Compound	Space group	Functional	Result
Li3EuMnN3	#148	r²SCAN	energy of formation -0.80 eV per atom
LaAgGa3	#119	r²SCAN	electrons per atom (filled shells, Ga 4s) 1.0; band centre from the Fermi level (filled shells, Ga 4s) -6.89 eV; electrons per atom (filled shells, Ga 4p) 2.2; band centre from the Fermi level (filled shells, Ga 4p) -3.11 eV